Simulation summary

[r²SCAN on r²SCAN+rVV10 geometries] aminated monoclinic HfO2(001), with 3.8 bridging NH2 and 3.8 bridging OH per nm², reacted WF6 (split into F5H2NW (with NH2 from the slab, on Hf and O) and F (on Hf)), coverage 0.95 per nm² (remark: the surface is metastable, as it has a lower form; other products may be lower): adsorption-induced vacuum level shift ΔE_vac (relative to the surface without adsorbate) = 0.42 eV
[r²SCAN on r²SCAN+rVV10 geometries] (101) surface of α-cristobalite SiO2 with a single-silanol density of 4.9 nm⁻², intact adsorbed tetramethylethylenediamine, coverage 0.61 per nm²: adsorption-induced vacuum level shift ΔE_vac (relative to the surface without adsorbate) = -1.11 eV
[r²SCAN on r²SCAN+rVV10 geometries] bare β-Si3N4(0001), reacted iPrOH (split into C3H7O (on Si) and H (on N)), coverage 0.67 per nm² (remark: the surface is metastable, as it has a lower form; other products may be lower): adsorption-induced vacuum level shift ΔE_vac (relative to the surface without adsorbate) = -0.35 eV
[r²SCAN on r²SCAN+rVV10 geometries] clean Si(111) 2×2, adatom/rest-atom reconstructed, intact adsorbed EtSH, coverage 0.65 per nm² (remark: the real surface's full reconstruction is left out; at best metastable, as a reacted form is lower): adsorption-induced vacuum level shift ΔE_vac (relative to the surface without adsorbate) = -0.93 eV